DFT results

r²SCAN+rVV10 predicts that the Mössbauer hyperfine parameters of 121Sb in BiIn2SbTe4 (space group P2/m) has an isomer shift against InSb (Sb) of -6.13 mm/s, a quadrupole coupling (Sb) of 0.53 mm/s, a field gradient Vzz (Sb) of -1.21 ×10²¹ V/m² and a field gradient's asymmetry (Sb) of 0.26.
r²SCAN shifted to the HSE06 gap gives TlTa(PO4)2 (space group C2/m) a refractive index at long wavelengths of 1.78, an electronic permittivity of 3.16, a refractive index at 589 nm of 1.81, a birefringence at long wavelengths of 0.029, a birefringence at 589 nm of 0.033 and a Abbe number of 31.
r²SCAN gives Ni4AuGa (space group C2/m) a magnetisation of 0.24 T and a spin polarisation at Fermi level of -63 %.
HSE predicts that Au3In2Sb (space group Immm) has a calculated band gap with spin-orbit coupling of 0.00 eV.
r²SCAN predicts that V8Rh (space group I4/mmm) has a magnetic moment of 0.0 μB/atom.
HSE predicts that Fr3Na(O2)4 (space group I-42m) has a calculated band gap of 2.5 eV.
r²SCAN predicts that NiCu (space group Fd-3m) has a formation energy of 0.1 eV/atom.
r²SCAN predicts that Zr5Sb3O (space group P63/mcm) has a states at the Fermi level per eV per atom of its element (Zr 4d) of 0.62, a states at the Fermi level per eV per atom of its element (Sb 5s) of 0.013, a states at the Fermi level per eV per atom of its element (Sb 5p) of 0.082 and a states at the Fermi level per eV per atom of its element (O 2p) of 0.045.
r²SCAN gives Zr2GaBi3 (space group P-4m2) a mean interband ε2 from 800 to 2500 nm of 24.
r²SCAN gives Ca3Rh (space group P63/m) a mean Bader charge (Ca) of 1.07 e and a mean Bader charge (Rh) of -3.22 e.
r²SCAN predicts that TiNb2Ge (space group Cmcm) has an electrons per atom (filled shells, Ge 4p) of 3.1 and a band centre from the Fermi level (filled shells, Ge 4p) of -3.03 eV.
HSE predicts that C6H15AgF6N3P (space group P-1) has a calculated least direct gap of 5.24 eV and a calculated band gap with spin-orbit coupling of 5.22 eV.
r²SCAN+U predicts that K3Ba2PuO6 (space group C2/m) has a nearest neighbours (Pu–O) of 2.17 Å, a nearest neighbours (Ba–O) of 2.68 Å and a nearest neighbours (K–O) of 2.71 Å.
r²SCAN predicts that V3Ni2Pd2As4 (space group Pm) has a mean Bader charge (V) of 1.17 e, a mean Bader charge (Ni) of -0.12 e, a mean Bader charge (Pd) of -0.41 e and a mean Bader charge (As) of -0.61 e.
r²SCAN predicts that YCoIn4 (space group Cmcm) has a mean Bader charge (Y) of 1.60 e, a mean Bader charge (Co) of -0.65 e and a mean Bader charge (In) of -0.24 e.
r²SCAN predicts that Sc3Pd2Ag (space group P4/mmm) has a mean Bader charge (Sc) of 1.58 e, a mean Bader charge (Pd) of -1.68 e and a mean Bader charge (Ag) of -1.38 e.